Simulation summary

At the r2SCAN (VASP, on a learned potential's structure) level, the C hop via O-Si⁴⁺-O (Si(110)/SiO2 interface, model A, around site 8, ∠Si-O-Si 129°/153°, strain +6.0%) shows a reaction energy of the hop of -0.888 eV and a migration energy of 1.52 eV.

At the HSE06 + SOC level, the Al dopant occupying Si site 1 in layer 5 of an amorphous Ti0.50(Si,Ge)0.50 contact to Si0.5Ge0.5 (2 Ge and 2 Si nearest neighbors, sample 2) shows a segregation energy with respect to a bulk site of -0.518 eV and a ΔΦBn of 0.932 eV.

At the PET-MAD (a learned potential, unrelaxed) level, S-doped a-Ti0.50Si0.50/Si contact sample 26 (dopant on Si site 4, layer 1, coordination: 4 Ti + 4 Si) shows a segregation energy with respect to a bulk site of -0.969 eV.

At the a tunnelling model on r2SCAN (VASP, relaxed, spin orbit: False) level, In for Si in plane 3 (site 1, with 4 Si as neighbours) at a contact of amorphous Ti0.50Si0.50 on Si, sample 11 shows a log10 of the specific contact resistance in Ω cm² of -9.02.

According to PET-MAD (a learned potential), O2 on O/Cu(111) (3/8 ML O*, adjacent to the pair) has an Ea for O2 dissociation of 0.00 eV and a reaction energy for dissociative O2 adsorption of -0.786 eV.

At the PET-MAD (a learned potential, unrelaxed) level, Ga substituting for Si in plane 2 (site 2, 4 Si neighbors) at the a-Ti0.33Si0.67/Si interface, sample 2 shows a segregation energy with respect to a bulk site of -0.239 eV.

According to r2SCAN, a Σ11(113) grain boundary in Mo with C in hole 3 has an average segregation energy per defect of -1.61 eV, a grain boundary energy of 1.26 J/m^2, an excess volume Vex of 0.518 Å and a RA product of 0.9864 fΩ m².

According to kinetic Monte Carlo on r2SCAN (our DFT code), O* on Pt_ML/Ir(111) after O2 exposure (3 L, T = 350 K) has an atomic oxygen coverage Θ of 0.00 ML.

At the PET-MAD (a learned potential) level, the Σ13(510) W grain boundary co-doped with H in interstitial position 1 and S on the open W site shows an average segregation energy per defect of -1.44 eV and an excess volume Vex of 1.23 Å.

According to r2SCAN (our DFT code, free layers: 2, k points: 12, layers: 4, vacuum ang: 18), oxygen adsorbed on Nb(110) has an O adsorption energy at 1/4 ML coverage of -4.98 eV and a work function change at 1/4 ML of -0.16 eV.

According to PET-MAD (a learned potential, unrelaxed), a substitutional sulfur impurity at the Si0.5Ge0.5/amorphous Ti0.62(Si,Ge)0.38 junction (sample 3, atomic plane 2, germanium site 3, adjacent to 2 titanium, 3 germanium and 1 silicon atoms) has a segregation energy with respect to a bulk site of -1.73 eV.

According to a tunnelling model on r2SCAN (VASP, relaxed), B substituting for Si in plane 3 (site 1, 4 Si neighbors) at the a-Zr0.50Si0.50/Si interface, sample 1 has a log10 of the specific contact resistance in Ω cm² of -9.31.

At the LDA (SIESTA, on a learned potential's structure, single-ζ) level, a Σ19(331) grain boundary in rhodium with interstitial hydrogen at site 2 and chlorine replacing the host atom at the spacious site shows a RA product of 0.5643 fΩ m².

At the PET-MAD (a learned potential) level, N hopping along Ge(for Si⁰)-Si²⁺-S(for O) at a Si(001)/SiO2 interface, model A (entry 19: Si-Si 2.35 Å, Si-O-Si 139°) shows an energy of formation relative to the atom in the silicon crystal of -1.01 eV and a migration energy of 2.84 eV.

At the r2SCAN level, a Σ9(221) grain boundary in Cu with C in hole 1 and C in hole 3 and O for its roomy atom shows an average segregation energy per defect of -0.773 eV, a grain boundary energy of -1.07 J/m^2 and an excess volume Vex of 1.35 Å.

According to OrbMol (a learned potential, on PBE0 structures), Si(OH)(NH2) insertion into H3Si-PH2 has a precursor complex binding energy of 8.38 kJ/mol, a barrier to insertion of 114.53 kJ/mol and an energy of reaction of -106.32 kJ/mol.